First-principles data

compound  system  method  remark  intensity-weighted harmonic frequency ΣI_iω_i/ΣI_i [cm⁻¹]  ν̃_harm with H replaced by ²H [cm⁻¹]
α-cristobalite SiO₂(101) slab bearing 4.9 single silanols (≡Si-OH) per square nanometer of surface  band of the antisymmetric deformation of CH3 bonded to Si (6 modes per cell) at the reacting site before the step O-SiMe3* + InMe3 → O-InMe2* + SiMe4 (earlier: SiMe3(NMe2) binds at O-H and loses NMe2 as HNMe2), 1.6 nm² cell  r2SCAN+rVV10  such values missed their lab check in r2SCAN+rVV10  1455  1049